DFT results

ordered Zr0.25Ti0.75N (100) in Pm-3m, #221; r2SCAN+rVV10; E_surf: 1.74 J/m2